1. TaNbN2 in P-6, C substituting for N, 16.7% C: r2SCAN meta-GGA mean density of states in a window of roughly ±0.4 eV centred on EF 0.125 states/eV per atom